Calculated properties

* Ca3H5Br (Cmcm, orthorhombic): r2SCAN mean Bader basin volume V_Bader of Ca 13.3 Å^3, mean Bader basin volume V_Bader of H 10.8 Å^3, mean Bader basin volume V_Bader of Br 33.1 Å^3
* Ca10Al3Ti4Ta3Si10O50 (P-1, triclinic): r2SCAN mean Bader basin volume V_Bader of Ca 11.8 Å^3, mean Bader basin volume V_Bader of Al 3.2 Å^3, mean Bader basin volume V_Bader of Ti 6.7 Å^3, mean Bader basin volume V_Bader of Ta 8.8 Å^3, mean Bader basin volume V_Bader of Si 2.8 Å^3, mean Bader basin volume V_Bader of O 14.1 Å^3
* Sc2Zn (Pnma, orthorhombic): r2SCAN mean Bader basin volume V_Bader of Sc 14.0 Å^3, mean Bader basin volume V_Bader of Zn 33.3 Å^3
* CsTlAgCl4 (Cmcm): r²SCAN+rVV10 mean Bader basin volume V_Bader of Cs 35.9 Å^3, mean Bader basin volume V_Bader of Tl 33.5 Å^3, mean Bader basin volume V_Bader of Ag 15.4 Å^3, mean Bader basin volume V_Bader of Cl 29.7 Å^3
* BaCuZnP2 (C2/m, monoclinic): r2SCAN mean Bader basin volume V_Bader of Ba 27.9 Å^3, mean Bader basin volume V_Bader of Cu 13.3 Å^3, mean Bader basin volume V_Bader of Zn 14.5 Å^3, mean Bader basin volume V_Bader of P 26.6 Å^3
* MnAl6Si2 (P-62m, hexagonal): r2SCAN mean Bader basin volume V_Bader of Mn 26.5 Å^3, mean Bader basin volume V_Bader of Al 9.4 Å^3, mean Bader basin volume V_Bader of Si 28.0 Å^3
* PbNb3S6 (P6_3/mcm, hexagonal): r2SCAN mean Bader basin volume V_Bader of Pb 27.3 Å^3, mean Bader basin volume V_Bader of Nb 13.1 Å^3, mean Bader basin volume V_Bader of S 25.0 Å^3
* ordered FrBr0.8Cl0.2 (Immm, orthorhombic): r²SCAN+rVV10 mean Bader basin volume V_Bader of Fr 46.1 Å^3, mean Bader basin volume V_Bader of Br 48.1 Å^3, mean Bader basin volume V_Bader of Cl 41.0 Å^3
* V2Ru5Rh (I4/mmm, tetragonal): r2SCAN mean Bader basin volume V_Bader of V 9.1 Å^3, mean Bader basin volume V_Bader of Ru 14.9 Å^3, mean Bader basin volume V_Bader of Rh 15.0 Å^3
* ordered Sr0.5Ca0.5PtGa (P-3m1, trigonal): r2SCAN mean Bader basin volume V_Bader of Sr 19.3 Å^3, mean Bader basin volume V_Bader of Ca 13.2 Å^3, mean Bader basin volume V_Bader of Pt 31.7 Å^3, mean Bader basin volume V_Bader of Ga 19.4 Å^3
* TiNb2Ir5 (Pbam, orthorhombic): r2SCAN mean Bader basin volume V_Bader of Ti 8.9 Å^3, mean Bader basin volume V_Bader of Nb 11.7 Å^3, mean Bader basin volume V_Bader of Ir 17.9 Å^3
* MgVPd2 (P4/mmm, tetragonal): r2SCAN mean Bader basin volume V_Bader of Mg 5.6 Å^3, mean Bader basin volume V_Bader of V 11.1 Å^3, mean Bader basin volume V_Bader of Pd 22.0 Å^3
* EuNiIn4 (Cmcm, orthorhombic): r2SCAN mean Bader basin volume V_Bader of Eu 21.1 Å^3, mean Bader basin volume V_Bader of Ni 16.7 Å^3, mean Bader basin volume V_Bader of In 24.6 Å^3
* Bi2MnPdO6 (R3, rhombohedral): r²SCAN+U mean Bader basin volume V_Bader of Bi 18.1 Å^3, mean Bader basin volume V_Bader of Mn 8.6 Å^3, mean Bader basin volume V_Bader of Pd 11.4 Å^3, mean Bader basin volume V_Bader of O 12.2 Å^3
* Zr2AgC (Cmcm, orthorhombic): r2SCAN mean Bader basin volume V_Bader of Zr 14.6 Å^3, mean Bader basin volume V_Bader of Ag 23.6 Å^3, mean Bader basin volume V_Bader of C 14.7 Å^3
* NaCa2LaO4 (P2/m, monoclinic): r2SCAN mean Bader basin volume V_Bader of Na 8.4 Å^3, mean Bader basin volume V_Bader of Ca 11.9 Å^3, mean Bader basin volume V_Bader of La 18.7 Å^3, mean Bader basin volume V_Bader of O 16.7 Å^3
* NiB4O7 (Cmcm, orthorhombic): r²SCAN+U mean Bader basin volume V_Bader of Ni 9.3 Å^3, mean Bader basin volume V_Bader of B 1.2 Å^3, mean Bader basin volume V_Bader of O 10.8 Å^3
* Na3Mg(CO3)(PO4) (P2_1/m, monoclinic): r2SCAN mean Bader basin volume V_Bader of Na 8.4 Å^3, mean Bader basin volume V_Bader of Mg 4.8 Å^3, mean Bader basin volume V_Bader of C 3.5 Å^3, mean Bader basin volume V_Bader of P 2.8 Å^3, mean Bader basin volume V_Bader of O 16.1 Å^3
* PdCu5Zn6 (Cmmm, orthorhombic): r2SCAN mean Bader basin volume V_Bader of Pd 16.8 Å^3, mean Bader basin volume V_Bader of Cu 12.7 Å^3, mean Bader basin volume V_Bader of Zn 12.1 Å^3
* TiP (titanium monophosphide) (P6_3/mmc, hexagonal): r2SCAN mean Bader basin volume V_Bader of Ti 9.6 Å^3, mean Bader basin volume V_Bader of P 21.4 Å^3
* Co2TaS3 (P2_1/m, monoclinic): r²SCAN+rVV10 mean Bader basin volume V_Bader of Co 11.4 Å^3, mean Bader basin volume V_Bader of Ta 12.4 Å^3, mean Bader basin volume V_Bader of S 23.3 Å^3
* Cs4Cl3F (Cmmm, orthorhombic): r²SCAN+rVV10 mean Bader basin volume V_Bader of Cs 39.0 Å^3, mean Bader basin volume V_Bader of Cl 38.3 Å^3, mean Bader basin volume V_Bader of F 21.3 Å^3
* BaPd4Si4 (I4/m): r2SCAN mean Bader basin volume V_Bader of Ba 26.5 Å^3, mean Bader basin volume V_Bader of Pd 21.0 Å^3, mean Bader basin volume V_Bader of Si 13.6 Å^3
* ordered In0.375Ga0.625 (P4/mmm, tetragonal): r2SCAN mean Bader basin volume V_Bader of In 24.9 Å^3, mean Bader basin volume V_Bader of Ga 18.8 Å^3